| Compound | Symmetry | Case | Functional | Result |
|---|---|---|---|---|
| trigonal ordered Ga0.625Al0.375P0.375As0.625 | P3m1 | - | r2SCAN | unit-cell edge length a 3.945 Å; c-axis lattice parameter 26.00 Å |
| tetragonal BaPtZn3 | I4mm | In dopant on a Zn site (In(Zn)) (5-fold site), substitution level 1/15 | r2SCAN | unit-cell edge length a 4.507 Å; c-axis lattice parameter 10.70 Å; doped-site bond distance d_avg, averaged over the 5 nearest neighbours 2.803 Å; relative change in mean atomic volume 1.895 % |